Simulation summary

Compound, Symmetry, Method, Result
MgHfBi, P4/nmm, isotropic Eliashberg theory in PBEsol, isotropic Eliashberg Tc 0.0 K
Zr8Ti2Sb7, P-31m, r2SCAN, bulk modulus 117 GPa; G-modulus 55 GPa; elastic modulus (E) 143 GPa